Simulation summary

According to DFT-r2SCAN, monoclinic Ta<sub>3</sub>TiLiN<sub>5</sub> (C2, #5) has a ħω_p (minimum over directions) of 0.52 eV, a ħω_p (largest principal component) of 1.21 eV, an ω<sub>p</sub>,a of 1.21 eV, a Drude plasma frequency for E ∥ b of 0.79 eV, a plasma frequency ω<sub>p</sub> along c of 0.52 eV and a root-mean-square band velocity at E<sub>F</sub> of 2.39 10⁵ m/s.
At the DFT-r2SCAN level, Sr2MgOsSi2 (P4/nmm) shows an elastic shear modulus of 39 GPa and a tensile modulus of 94 GPa.